Calculated properties

GeTe in C2/m | HSE06+D3(BJ) | computed E_gap: 0.00 eV [experiment: GeTe (amorphous): optical gap = 0.7 eV (298 K, Tauc extrapolation, optical absorption)]
Cu3Pt in Fmmm | EAM (force field) | second-order elastic constant C44: 87.81 GPa | Hill-averaged Poisson ratio: 0.352 | polycrystalline longitudinal elastic wave velocity vl: 4.128 km/s | polycrystalline shear wave velocity: 1.970 km/s | ΘD (elastic): 289.6 K
BiO6PtRa in P312, neutral Pt self-interstitial (Pt(i)), 27-atom supercell | r2SCAN | maximum atomic displacement in the host lattice: 0.199 Å
Sr2N2F in C2/c | PET-MAD-S 1.6 (machine-learned potential) (remark: without LO-TO splitting) | maximum zone-center phonon frequency (no LO-TO splitting): 1195 1/cm
InNi2U2 in P4/mbm, Al substitutional on In (AlIn), on 1 of 6 sublattice sites | BEEF-vdW | mean density of states in a window of roughly ±0.4 eV centred on EF: 2.177 states/eV per atom | total spin magnetic moment of the cell: 20 Bohr magnetons | maximum spin magnetic moment on a single atom: 1.740 Bohr magnetons
NaO6Ru2Sr in Pmc21 | r2SCAN (remark: doubtful) | spin polarisation near the Fermi level: -37.59 %
Pb3TeZr5 in P63/mcm | r2SCAN+SOC | mean density of states in a window of roughly ±0.4 eV centred on EF: 0.472 states/eV per atom
B2La3N4 in Immm, (100)-oriented surface, 3.6 Å slab | HSE06 | work function Φ: 2.57 eV
Fe6GaIr in R-3m, neutral Fe vacancy (VFe) (next to 4 Fe, 3 Ga and 1 Ir), 32-atom supercell | PBEsol+DMFT | largest paramagnetic-state d-shell local moment at long times: 2.410 Bohr magnetons | maximum short-time (τ = 0) d-shell moment: 2.697 Bohr magnetons
YMnNi4 in F-43m | r2SCAN+rVV10 | mean density of states in a window of roughly ±0.4 eV centred on EF: 0.714 states/eV per atom | spin polarisation near the Fermi level: -50.56 % | maximum spin magnetic moment on a single atom: 4.200 Bohr magnetons
IrPd3Ni4Si8 in Cm, neutral Pd interstitial, 32-atom cell | HISS | mean density of states in a window of roughly ±0.4 eV centred on EF: 0.200 states/eV per atom
H2O6P2Zr in P-3, 2D form, 1 ML | rVV10 | effective mass of electrons: 1.07 m₀
Co2Fe7 in P-3m1, (0001)-oriented surface, 14.6 Å slab | r2SCAN | mean NN distance: 2.397 Å | film thickness (nucleus to nucleus): 13.74 Å | minimum atomic pair distance r_min: 2.342 Å
RhPdNiAl in F-43m | PBEsol | second-order elastic constant C12: 195.3 GPa | second-order elastic constant C44: 124.2 GPa | maximum spin magnetic moment on a single atom: 0.548 Bohr magnetons | Hill-averaged Poisson ratio: 0.369
SrCaNI in R-3m, (11-20) surface, 9.6 Å film | HISS | computed E_gap: 2.09 eV
MAX-phase CGaMo2, In substitutional on Mo (InMo), on 1 of 16 sublattice sites | r2SCAN+SOC (remark: doubtful: it includes the strain energy of another functional's geometry) | energy of substitution: 2.42 eV
Bi2GaSb3Te9 in Cm, 2D form, 1 ML | rVV10 | cleavage energy: 0.44 J/m^2
Ca3In3Sn2 in Cmcm, (001)-oriented surface, 16.3 Å slab | r2SCAN | work function Φ: 3.94 eV
BaNb7O9 in P4/mmm, Cd substitutional on Nb (CdNb) (site 1 of 3), on 1 of 14 sublattice sites | optB86b-vdW (remark: doubtful: it includes the strain energy of another functional's geometry) | energy of substitution: 2.71 eV
As2Zn in P21/c, Au substitutional on Zn (AuZn) (site 1 of 2), on 1 of 16 sublattice sites | LDA | computed E_LUMO − E_HOMO: 0.000 eV
IPdTe in P42/mmc, Se substitutional on Te (SeTe), on 1 of 8 sublattice sites | optB86b-vdW (remark: doubtful) | mean density of states in a window of roughly ±0.4 eV centred on EF: 0.492 states/eV per atom
GeSbScTe4 in Cm, neutral Sc vacancy (VSc) (site 2 of 2), 42-atom supercell | vdW-DF-cx | computed largest gap near EF: 0.284 eV | computed E_LUMO − E_HOMO: 0.000 eV
Se2Te in R-3m, 2D form, N = 5 layers | rVV10 | electron affinity (EA): 5.60 eV
Sc5Ga3 in C2/m, Hf substituting for Sc (site 3 of 4), 1 in 20 | PET-OMat-S (machine-learned potential) | energy of substitution: 0.25 eV